An O atom (bonded to 3 Ga; 2.87 Å from the defect) at an O vacancy (charge +2; the missing O was bonded to 1 In, 1 Ga and 1 Zn; nearest metals Zn at 2.4 Å, In at 2.5 Å, Ga at 2.7 Å, Zn at 3.0 Å and In at 3.2 Å) in a-InGaZnO₄ at a low density of 5.53 g/cm³ was studied in HSE06 on r2SCAN geometries (remark: such values missed their lab check; a learned potential made the glass), where its C_Q (e²qQ/h) of ¹⁷O equals -4.18 MHz.